r2SCAN gives Pb5STe4 (space group R-3m) (under biaxial strain of +2.25% in the (11-20) plane) a hole effective mass (harmonic mean over directions) of 0.152 m_0, an energy difference ΔE with respect to the unstrained lattice of 8.129 meV per atom and an average in-plane normal stress (+ tensile, − compressive) of 1.681 GPa.
WC predicts that BaFBr (space group P4/nmm) (using the BaFCl cell parameters) has a hole effective mass (harmonic mean over directions) of 0.976 m_0.